HfO2 in the polar orthorhombic Pca2_1 structure with Al replacing 3.12% and Gd replacing 3.12% of the cations, charge-balanced by vacancies on 1.56% of the O sites, fully relaxed at zero stress, one Hf30AlGdO63 special quasirandom structure, uniform switching path that exchanges the polar and spacer layers; LDA (remark: not checked against measurements); ΔE between final and initial polarization states, E_final − E_initial, with dopants kept on their original sites 22.5 meV per formula unit; half of the polarisation reversal 2P_s along the c-axis 50.7 μC/cm²
polar o-phase HfO2 with Zr replacing 75% of the cations plane by plane, in adjacent cation planes normal to its b axis, mechanically free Zr24Hf8O64 cell, single-domain switching, spacer layers turning polar and polar layers nonpolar; PBEsol (remark: not checked against measurements); ΔE between final and initial polarization states, E_final − E_initial, with dopants kept on their original sites 0.0 meV per formula unit; half of the polarisation reversal 2P_s along the c-axis 54.5 μC/cm²